DFT results

PBE run on AgCu₃O₂ in Cmce, (001)-plane biaxial strain: +1% finished: hole mass (harmonic mean over directions) = 0.456 m_e
PBE run on SiGe in C2/c, under 1 GPa finished: hole mass (harmonic mean over directions) = 0.143 m_e